DFT results

Ag₃TeSe₄ [Pmn2₁], (110) face, 11.0-Å-thick slab by mBEEF -> theoretical band gap 0.40 eV